CrNbWN3 (space group P3m1) / r2SCAN+rVV10 (remark: not the ground state; doubtful) / volume 10 Å³ per atom
Cs2 Hg1 Pb1 S4 (space group C2) / PET-OMat-S (machine-learned potential) / volume 35 Å³ per atom
Ga3AsSb2 (space group P3m1), at 6 GPa / r²SCAN / volume 25 Å³ per atom
Al1 Cu1 Mg2 Se4 (space group I-42m), (100) biaxial strain, ε = +3% / SOGGA / volume 24 Å³ per atom